First-principles data

[PBE+U] sodium lithium chromium oxide Na3LiCrO4 in P-1, no. 2: cell volume per atom = 13.1 Å³/atom
[PET-OMAD-S+D3(BJ) (machine-learned potential)] AlN in F-43m, -0.8% biaxial strain in the (001) plane: energy relative to the unstrained structure = 1.136 meV/atom, half-trace of the in-plane stress tensor (compression negative) = -2.251 GPa
[PBEsol] lanthanum yttrium oxide LaYO3 in P3m1, no. 156, (0001)-plane biaxial strain: -2.4%: calculated min. direct gap = 4.430 eV
[PBE] ordered Ba0.5Sr0.5TiO3 in Fm-3m, no. 225, (111)-plane biaxial strain: +2%: energy relative to the unstrained structure = 10.48 meV/atom, half-trace of the in-plane stress tensor (compression negative) = 6.678 GPa
[PBE] In2B5AlN8 in P3m1, no. 156: mean density of states in a window of roughly ±0.4 eV centred on EF = 0.066 states/eV per atom
[HSEsol] Zn2PBr in R3m, no. 160: calculated energy band gap = 0.70 eV
[HSE06@PBE] GeBr4 in P2_1/c, no. 14: calculated energy band gap = 4.17 eV
[PBEsol] 4H-Ge in P6_3/mmc, no. 194, +2% biaxial strain parallel to (0001), zero out-of-plane strain (remark: doubtful): energy relative to the unstrained structure = 9.158 meV/atom